Simulation summary

a single Ag adatom on graphene
functional: r²SCAN+rVV10
distance to the nearest C atom (at the easiest hop's saddle): 2.87 Å
height above the clean surface's outermost atom (at the easiest hop's saddle): 2.81 Å
Bader charge (at the easiest hop's saddle): 0.02 e
magnitude of its Hirshfeld spin moment (at the easiest hop's saddle): 0.86 μB

individual Rh atom on an uncovered TaC(100) substrate
functional: r²SCAN+rVV10
distance to the nearest C atom (at its lowest site): 1.88 Å
height above the clean surface's outermost atom (at its lowest site): 1.70 Å
Bader charge (at its lowest site): -0.44 e
magnitude of its Hirshfeld spin moment (at its lowest site): 0.00 μB